DFT results

Compound  System  Method  Remark  Adsorption energy of the reactant before it reacts (negative values mean binding) [eV]  Energy change on going from the separated reactants to the separated products [eV]  ΔE_rxn from the separated reactants to the separated products, at the most favourable site found [eV]  ΔE_rxn from the separated reactants to the adsorbed products, prior to desorption [eV]  Energy of desorption of the gaseous product [eV]
OH-terminated α-cristobalite SiO2(101), 4.9 single SiOH/nm²  reaction O-V(C5H5)* + H2O → O-V(OH)* + CpH (co-reactant's ligand exchange; following O-H* + VCp2 → O-V(C5H5)* + CpH; the grafted V is bonded to one O and one OH of the surface), 1.63 nm² cell  RPBE//r²SCAN+rVV10  not checked against measurements  -0.36  0.66  0.65  0.08  0.58